{"compound": "tetragonal tantalum nitride (Ta₄N₃)", "space_group": "#139", "system": "migration of the Zn interstitial, vacancy-ordered rock-salt structure", "method": "optB86b-vdW on r2SCAN geometries", "remark": "not checked against measurements; a lower path may be missing", "in-plane migration barrier, (001) plane [eV]": 4.12, "upper bound on the 3D migration barrier [eV]": 4.73, "dissolution energy of Zn at the rate-limiting saddle point (reference: bulk zinc) [eV]": 8.25}
{"compound": "cubic boron arsenide", "space_group": "#216", "system": "substitutional Ni on the B site (Ni_B), in its lowest form at each charge", "method": "DD-r2SCAN", "remark": "not checked against measurements", "trap level Et − Ev (−/0) [eV]": 0.67, "linear pressure coefficient of ε(0/-1) − E_VBM [meV/GPa]": 2, "pressure coefficient of the energy separation from the (0/-1) level up to the CBM [meV/GPa]": -9}
{"compound": "Al₂O₃ (amorphous) on Ga₂O₃(2̄01) (β phase)", "system": "O vacancy with added 2 H (charge +4; 2.5 Å into the β-Ga2O3 from the interface; nearest its centre are O at 1.6 Å, Ga at 1.8 Å and O at 1.9 Å) in a stack", "method": "PBEsol on HSE06 geometries", "remark": "atoms' shifts narrowly missed their lab check; one small model of the interface; the glass has partly ordered; includes a wider rearrangement of the stack; atoms move off their sites; the passivant doesn't stay bonded at the defect", "defect-induced initial-state Ga 2p binding-energy shift for one atom 2.9 Å from the defect center (lower-valued of 2 site types at that distance) [eV]": 1.04, "initial-state ΔBE(Ga 2p) due to the defect (single atom, higher ΔBE of 2 site types 2.9 Å from defect center) [eV]": 1.22, "defect-induced initial-state O 1s core-level shift for one atom 2.9 Å from the defect center [eV]": 1.27, "defect-induced initial-state O 1s core-level shift for one atom 3.2 Å from the defect center [eV]": 1.00, "defect-induced initial-state Ga 2p binding-energy shift for one atom 3.3 Å from the defect center (lower-valued of 2 site types at that distance) [eV]": 1.39, "initial-state ΔBE(Ga 2p) due to the defect (single atom, higher ΔBE of 2 site types 3.3 Å from defect center) [eV]": 2.00}
{"compound": "clean AlN(101̄0) slab", "system": "surface Al atom (bonded to 3 N, and to N of the adsorbate; 0.1 Å above the adsorbate-free surface's top heavy atom; one of 3 alike) beside reacted Hf(NEtMe)4 (split into C9H24HfN3 (on Al and N) and C3H8N (on Al)), coverage 0.59 per nm²", "method": "PBEsol ΔSCF on r2SCAN+rVV10 geometries", "remark": "its lab check passed, but had no case like this; its calibration, in a metal, may not carry over; other products may be lower", "Al 2p3/2 core-level binding energy (CLBE, from the surface's pre-adsorption vacuum level, aligned to one measured peak) [eV]": 77.87}